formula  symmetry  system  theory  remark  result  lab value
La3Zn2Al  P4/mmm  -  r2SCAN  -  V/N 27 Å³/atom  -
IrAg7  Fm-3m  (001) plane strained biaxially by +3%, remaining dimensions unchanged  r2SCAN  -  average nearest-neighbour interatomic distance 2.914 Å; shortest Ir–neighbor distance in the first coordination shell 2.914 Å; maximum first-shell bond length around iridium 2.957 Å  -
CaMnBrCl5  P1  -  rVV10  -  bulk modulus B 16 GPa  -
Bi4As2Se3  P-3m1  -  mTASK  -  hole effective mass (harmonic mean over directions) 0.672 m₀  -
Al2S3  R-3c  at a pressure of 4 GPa  r2SCAN  -  calculated band-gap energy 2.9 eV  Al2S3 (wurtzite) at ambient pressure: band gap 4.1 eV (298 K)
VP4  C2/c  -2.4% biaxial strain in the (100) plane  HSE06  -  mean density of states in a window of roughly ±0.2 eV centred on EF 0.290 states/eV per atom; strain energy 14.82 meV per atom; direction-averaged in-plane stress σip (positive for tension) -6.769 GPa  -
Cu2PbGeCl6  R-3  -  r2SCAN  -  enthalpy of formation -0.9 eV per atom  -
MnGa  Cmcm  -  SCAN+rVV10  -  mean density of states in a window of roughly ±0.2 eV centred on EF 0.542 states/eV per atom; Fermi-surface average of vF 4.920 10⁵ m/s; spin polarisation in the vicinity of the Fermi level -46.85 %; highest spin magnetic moment among all atomic sites 3.434 μ_B  -
quaternary Heusler MnCoNiSn  F-43m  +1% equibiaxial strain in (001)  PBEsol  -  lowest zone-center optical phonon frequency (negative if imaginary) 177.5 cm^-1  -
LaAu4Ag2  I4/mmm  -  r2SCAN  -  calculated band-gap energy 0.0 eV  -
Hf2WNi  P4/mmm  same cell size and shape as Ti2WNi  PBEsol  -  mean density of states in a window of roughly ±0.2 eV centred on EF 0.757 states/eV per atom; Fermi-surface average of vF 4.045 10⁵ m/s  -
Mg3CoMn6O16  P3m1  -  BEEF-vdW  not the ground state  magnetization M 0.8 μ_B/atom  -
Pb3Mg2S3Se2  R3m  -  PET-MAD-S 1.6 (machine-learned potential)  -  bulk modulus B 58 GPa  -
LaPbSbO6  P312  -  mTASK  doubtful  hole effective mass (harmonic mean over directions) 2.214 m₀  -
Cd2HgZnTe4  Amm2  -  PET-OMAD-S (machine-learned potential)  without LO-TO splitting  maximum zone-center phonon frequency (no LO-TO splitting) 165 cm^-1  -
LaFCl2  P63/mmc  -  CAM-B3LYP  -  calculated minimum direct band gap 9.113 eV  -
Zr2Te  P-3m1  -  SCAN  -  mean density of states in a window of roughly ±0.2 eV centred on EF 0.429 states/eV per atom; Fermi-surface average of vF 2.228 10⁵ m/s  -
In3Ga5Sb8  I-4m2  -  PET-OMat-S (machine-learned potential)  -  bulk modulus B 40 GPa  -
Cs2TeCl2Br4  I4/mmm  -  PBEsol  -  me* 0.45 m₀  -
CoB  Pnma  +1.6% equibiaxial strain in (001)  r2SCAN  -  mean density of states in a window of roughly ±0.2 eV centred on EF 0.239 states/eV per atom; strain energy 6.265 meV per atom; direction-averaged in-plane stress σip (positive for tension) 7.891 GPa  -
Lu2PdAg  P4/mmm  under uniaxial strain of +0.5% in the [110] direction  MACE-MPA-0 (machine-learned potential)  -  V/N 22 Å³/atom  -
Cs2KRbAu2P2  Pm  at a pressure of 2 GPa  HSE06  -  cell parameter a 6.241 Å; b 6.240 Å; c lattice constant 6.549 Å; calculated density 5.786 g/cm^3; average nearest-neighbour interatomic distance 2.918 Å; shortest P–neighbor distance in the first coordination shell 2.396 Å  -
TiNbN2  Pmm2  -  PET-MAD-S 1.6 (machine-learned potential)  -  enthalpy of formation -1.6 eV per atom  -
NbCuSn  P63/mmc  -  PET-OMAD-S (machine-learned potential)  -  bulk modulus B 143 GPa  -
WMoSiGe3  Amm2  -  PET-OMat-S (machine-learned potential)  -  V/N 15 Å³/atom  -
NbPtGa  F-43m  -  PET-OMAD-S (machine-learned potential)  without LO-TO splitting  maximum zone-center phonon frequency (no LO-TO splitting) 212 cm^-1  -
CoPS  Pmn21  under uniaxial strain of -2% in the [100] direction  PBEsol+DMFT  -  max. long-lived d moment (PM state) 0.000 μ_B; maximum equal-time d-shell moment 1.302 μ_B  -
Ti4Si3GeTe4  I-42m  -  LDA  -  V/N 18 Å³/atom  -
MoCoRh5Al  Pmmm  -  HSE06  -  V/N 13 Å³/atom  -
ZrPtPdZn  I-4m2  -  r2SCAN  doubtful: two programs disagree under PBEsol  bare c-axis plasma frequency ωp,c 1.361 eV; ρ × λ parallel to the c axis 77.46 10⁻¹⁶ Ω m²  -
Cd2Zn3S2Te3  R3m  at a pressure of 0.5 GPa  N12  -  V/N 27 Å³/atom  -
Nb2VZn  P4/mmm  -  HSE06  -  V/N 16 Å³/atom  -